First-principles data

Compound; Space group; Functional; Result
Ni6GaGe; P4/mmm; r2SCAN; "bare intraband plasma frequency ħω_p 2.70 eV; ħω of the lowest plasmon 18.05 eV; LSPR quality factor −ε′/ε″ (λ = 633 nm) 0.51; fraction of incident sunlight absorbed by an opaque specimen 32 %; VLT (10 nm film) 18 %; spectral width of the hyperbolic regime 0.00 eV"
trigonal Pd7Pt2; P-31m, no. 162; r2SCAN; "bare intraband plasma frequency ħω_p 6.51 eV; LSPR quality factor −ε′/ε″ (λ = 633 nm) 0.99; fraction of incident sunlight absorbed by an opaque specimen 23 %; VLT (10 nm film) 21 %; spectral width of the hyperbolic regime 0.00 eV; mean imaginary part of the interband dielectric function from 800 to 2500 nm 46"